First-principles data

A missing Ga atom adjacent to a F substitutional on N in wurtzite GaN [P63mc, no. 186] (charge +1, spin 1, about Cs symmetry, nucleus: Ga with 4 N at 1.92 to 1.95 Å, 1.92 Å from the atom with the most spin, mean of 2 alike) was studied in HSE (remark: the ground state is unsure), where its ⁶⁹Ga quadrupolar coupling constant CQ equals -9.42 MHz, its nuclear quadrupole coupling asymmetry η equals 0.78, its net spin within the atom's Voronoi cell equals -0.005 electrons, its site-projected net spin of s character (PAW sphere) equals -0.006 electrons, its spin-up minus spin-down p occupation in the atom's PAW sphere equals -0.011 electrons and its atomic d spin population ρd (PAW sphere) equals 0.009 electrons.
Ge on Ga's site next to a vacancy of Ga in β-Ga2O3 [C2/m] (charge -1, spin 1/2, on the Ga site with 4 O at a mean 1.84 Å and the Ga site with 4 O at a mean 1.84 Å, about Cs symmetry, nucleus: Ga with 4 O at 1.84 Å, 4.23 Å from the atom with the most spin) was studied in r2SCAN on HSE06 geometries (remark: this charge is never the stable one), where its ⁶⁹Ga quadrupolar coupling constant CQ equals 17.7 MHz and its net spin within the atom's Voronoi cell equals 0.004 electrons.
Interstitial Ga in InGaZnO4 [P2/m] (Ga and Zn ordered in rows, charge +2, spin 1/2, about Cs symmetry, nucleus: Ga with 4 O at 1.86 to 1.93 Å and 1 In at 2.47 Å, part of the defect, 2.47 Å from the atom with the most spin) was studied in r2SCAN on HSE06 geometries (remark: this charge is never the stable one), where its ⁶⁹Ga quadrupolar coupling constant CQ equals -18.8 MHz and its net spin within the atom's Voronoi cell equals 0.144 electrons.